DFT results

We ran r2SCAN+rVV10 on a full inhibitor layer of benzotriazole (bound by benzotriazole → C6H5N3*) on clean (0001) facet of Ru (A = 1.57 nm², θ = 1.9 molecules nm⁻²) (remark: this method missed its lab check on layers' densities and losses) and found that its mean ΔE_r per molecule is -4.20 eV and its ΔE_rxn for re-adsorbing the most weakly bound molecule is -3.48 eV.